| Formula | Symmetry | System | Theory | Remark | Result |
|---|---|---|---|---|---|
| GaNi<sub>2</sub>Mg | P4/mmm | - | HISS | doubtful: it relaxed to a cell whose proportions differ from the given one's by over 8% | volume 12.4 Å³ per atom |
| Cu2ZnGeTe4 | I-4 | +1% biaxial strain in the (110) plane | DFT (r2SCAN) | - | lowest optical phonon at the zone centre (negative if imaginary) 57.28 cm⁻¹ |
| AlScAg<sub>2</sub>O<sub>4</sub> | P-3m1 | 1/1 superlattice | DFT-PBEsol | doubtful | hole mass (harmonic mean over directions) 0.719 m_e |
| Cu<sub>4</sub>AuHf | F-43m | biaxially strained by +1% in the (001) plane | DFT (r2SCAN) | - | density of states within about 0.2 eV of the Fermi level 0.494 states/eV per atom; energy relative to the unstrained cell 2.340 meV/atom; mean in-plane stress, positive in tension 2.674 GPa |
| WCo5 | P-62m | - | mBEEF | - | formation energy 0.10 eV per atom |
| CSi<sub>3</sub> | P3m1 | - | DFT-PBEsol | - | lowest optical phonon at the zone centre (negative if imaginary) 66.90 cm⁻¹ |
| Zn<sub>3</sub>Mg<sub>2</sub>S<sub>4</sub>Se | I-4m2 | - | PET-MAD-S 1.6 (machine-learned potential) | - | shear modulus (Hill average) 26.65 GPa; Young's modulus (Hill average) 70.32 GPa; elastic constant C11 110.5 GPa; elastic constant C12 29.40 GPa; elastic constant C13 53.77 GPa; elastic constant C33 89.50 GPa |
| BaSe<sub>3</sub> | C2/m | - | PET-OMat-S+D3(BJ) (machine-learned potential) | - | formation energy -1.06 eV per atom |